compound  case  theory  remark  core-level Se 3d5/2 binding energy (from the vacuum level of the adsorbate-free surface, calibrated to one measured line) [eV]
SiO₂(101) (α-cristobalite, single SiOH: 4.9 nm⁻²)  Se atom (in C5H14OSbSeSi; bonded to Si and Sb) of the adsorbed product of the step O-Sb(OEt)2* + Se(SiMe3)2 → O-Sb(OEt)(Se(SiMe3))* + SiMe3(OEt) (earlier: Sb(OEt)3 binds at O-H and loses OEt as EtOH), adsorbed at an areal density of 0.61/nm²  HSE06 ΔSCF on r2SCAN+rVV10 geometries  its lab check passed, but had no case like this; its calibration, in a metal, may not carry over; the product may have lower forms; less sure, as electrons probably drifted into a level that the hole pulls down  59.90